Compound & Space group & Case & Theory & Average distance from Cr to its 7 nearest neighbors [Å] & Average distance from V to its 7 nearest neighbors [Å] \\
\hline
monoclinic CrVB2 & No. 12 & 2 + 2 superlattice & DFT-r2SCAN & 2.208 & 2.220 \\